We ran r²SCAN on F12Hg3KRb4 in Im-3m and found that its average Rb Bader charge is 0.92 e, its average K Bader charge is 0.88 e, its average Hg Bader charge is 1.40 e and its average F Bader charge is -0.73 e. We ran r²SCAN on CuLa3Zn2 in Cmmm and found that its average La Bader charge is 1.15 e, its average Cu Bader charge is -1.28 e and its average Zn Bader charge is -1.08 e. We ran r²SCAN on B2O4Sr in Cccm and found that its average Sr Bader charge is 1.69 e, its average B Bader charge is 2.41 e and its average O Bader charge is -1.63 e. We ran r²SCAN on Pd14PtSe in Amm2 and found that its average Pd Bader charge is 0.01 e, its average Pt Bader charge is -0.22 e and its average Se Bader charge is 0.06 e. When LaMg3Zn2 in C2/m is calculated with r²SCAN, the average La Bader charge is 1.36 e, the average Mg Bader charge is 1.15 e and the average Zn Bader charge is -2.40 e. We ran r²SCAN on Co2RhV2 in P4/mbm and found that its average V Bader charge is 1.11 e, its average Co Bader charge is -0.76 e and its average Rh Bader charge is -0.70 e. We ran r²SCAN on Ca2ILiO6 in P21/c and found that its average Li Bader charge is 0.92 e, its average Ca Bader charge is 1.63 e, its average I Bader charge is 3.64 e and its average O Bader charge is -1.30 e. When Tl2U2O7 in Imma is calculated with r²SCAN, the average Tl Bader charge is 0.82 e, the average U Bader charge is 3.02 e and the average O Bader charge is -1.10 e. We ran r²SCAN on Ti2Mn3Ga in P63/mmc and found that its average Ti Bader charge is 1.15 e, its average Mn Bader charge is -0.48 e and its average Ga Bader charge is -0.86 e. We ran r2SCAN+rVV10 on CeCl4H2Y in P-6m2 and found that its average Ce Bader charge is 1.94 e, its average Y Bader charge is 2.10 e, its average H Bader charge is -0.60 e and its average Cl Bader charge is -0.71 e. When Cu4In in I4/m is calculated with r²SCAN, the average Cu Bader charge is -0.09 e and the average In Bader charge is 0.37 e. We ran r²SCAN on AsILi6S5 in Cc and found that its average Li Bader charge is 0.89 e, its average As Bader charge is 1.23 e, its average S Bader charge is -1.14 e and its average I Bader charge is -0.89 e. When Cr6TiV5 in Immm is calculated with r²SCAN, the average Ti Bader charge is 1.04 e, the average V Bader charge is 0.40 e and the average Cr Bader charge is -0.50 e. We ran r²SCAN on Cs2KBiF6 in Fm-3m and found that its average Cs Bader charge is 0.92 e, its average K Bader charge is 0.89 e, its average Bi Bader charge is 2.20 e and its average F Bader charge is -0.82 e. When CaGeO3 in C2/c is calculated with r²SCAN, the average Ca Bader charge is 1.62 e, the average Ge Bader charge is 2.44 e and the average O Bader charge is -1.36 e. We ran r2SCAN+rVV10 on BiPSnSr2 in P21/m and found that its average Sr Bader charge is 1.41 e, its average Sn Bader charge is -0.18 e, its average Bi Bader charge is -0.92 e and its average P Bader charge is -1.72 e. We ran r2SCAN+rVV10 on Ba2Se3Y in P-3m1 and found that its average Ba Bader charge is 1.33 e, its average Y Bader charge is 1.82 e and its average Se Bader charge is -1.50 e. We ran r²SCAN on ordered Sr0.25Ca0.75Si in Pmm2 and found that its average Sr Bader charge is 1.27 e, its average Ca Bader charge is 1.34 e and its average Si Bader charge is -1.32 e. When CuGe3Pt4Y2 in P-4m2 is calculated with r²SCAN, the average Y Bader charge is 1.85 e, the average Pt Bader charge is -1.17 e, the average Cu Bader charge is 0.10 e and the average Ge Bader charge is 0.28 e. We ran r²SCAN on Ag2Ba4Rh in C2/m and found that its average Ba Bader charge is 0.93 e, its average Rh Bader charge is -1.80 e and its average Ag Bader charge is -0.95 e. When CaF11Pa2 in Ibam is calculated with r²SCAN, the average Ca Bader charge is 1.74 e, the average Pa Bader charge is 3.15 e and the average F Bader charge is -0.73 e. We ran r²SCAN on B3FeMn in Cmcm and found that its average Mn Bader charge is 0.98 e, its average Fe Bader charge is 0.54 e and its average B Bader charge is -0.51 e. When LiMgO4V in Cmcm is calculated with r²SCAN, the average Li Bader charge is 0.90 e, the average Mg Bader charge is 1.77 e, the average V Bader charge is 2.26 e and the average O Bader charge is -1.23 e. We ran r²SCAN on Al4CaGa2 in P42/mnm and found that its average Ca Bader charge is 1.37 e, its average Ga Bader charge is -2.12 e and its average Al Bader charge is 0.72 e.